DFT results

crystal, space group, case, theory, remark, result
CrNbS2O10, No. 75, +2% strain applied along the [100] axis, DFT (PBEsol), doubtful, density of states within about 0.4 eV of the Fermi level 0.267 states/eV per atom; spin polarisation near the Fermi level 49.58 %
tantalum niobium carbide Ta4NbC5, No. 166, +3% (0001) biaxial strain, DFT-LDA, -, volume 11.2 Å³/atom
zirconium tin telluride ZrSnTe4, No. 156, -0.8% (0001) biaxial strain, PBE+D3(BJ), -, "density of states within about 0.2 eV of the Fermi level 0.430 states/eV per atom; energy relative to the unstrained cell 0.989 meV/atom; mean in-plane stress, positive in tension -0.619 GPa"
copper iodide CuI, -, free-standing 2D crystal, HSE06 hybrid DFT, -, calculated band gap 3.37 eV
scandium aluminum indium nitride Sc5AlIn2N8, No. 3, -0.75% (001) biaxial strain, DFT (PBEsol), -, "hole mass (harmonic mean over directions) 0.636 m_e; energy relative to the unstrained cell 2.003 meV/atom; mean in-plane stress, positive in tension -3.644 GPa"
tantalum tungsten carbide TaWC2, No. 156, -3.6% strain applied along the [1-100] axis, r2SCAN meta-GGA, -, volume 13.3 Å³/atom
bismuth ruthenium iron oxide Bi2RuFeO6, No. 123, -, HSE06 hybrid DFT, -, calculated band gap 0.00 eV
SnGe2Si3N8, No. 6, +2.4% (010) biaxial strain, HSE06@PBE, -, calculated band gap 3.24 eV